DFT results

Within TASK, MgInAlTe₄ (I4̄, no. 82) is found to have a calculated smallest vertical gap minus fundamental gap at the TASK level of 0.40 eV.
Within TASK, Sr₃GeO (Pnma, no. 62) is found to have a calculated smallest vertical gap minus fundamental gap at the TASK level of 0.00 eV.
Within TASK, ScAsTe (Pnma, no. 62) is found to have a calculated smallest vertical gap minus fundamental gap at the TASK level of 0.05 eV.
Within TASK, n = 2 Ruddlesden–Popper Sr₃Ti₂O₇ is found to have a calculated smallest vertical gap minus fundamental gap at the TASK level of 0.26 eV.
Within TASK, TiNb₂O₆ (P4₂nm, no. 102) is found to have a calculated smallest vertical gap minus fundamental gap at the TASK level of 0.01 eV.
Sr₂La₂O₅ (Cmcm, no. 63) was studied in TASK, where its calculated smallest vertical gap minus fundamental gap at the TASK level equals 0.10 eV.
Within TASK, Ruddlesden–Popper K₂La₂Ti₃O₁₀ is found to have a calculated smallest vertical gap minus fundamental gap at the TASK level of 0.13 eV.
Within TASK, NaLiZn₃O₄ (Cm, no. 8) is found to have a calculated smallest vertical gap minus fundamental gap at the TASK level of 0.00 eV.
Within TASK, Au₂S₃ (Fdd2, no. 43) is found to have a calculated smallest vertical gap minus fundamental gap at the TASK level of 0.19 eV.
Al₅Sb₃Te₃ (Cm, no. 8) was studied in TASK, where its calculated smallest vertical gap minus fundamental gap at the TASK level equals 0.05 eV.
Within TASK, Li₂BeGeSe₄ (I4̄, no. 82) is found to have a calculated smallest vertical gap minus fundamental gap at the TASK level of 0.47 eV.
In₂SnO₄ (Ama2, no. 40) was studied in TASK, where its calculated smallest vertical gap minus fundamental gap at the TASK level equals 0.05 eV.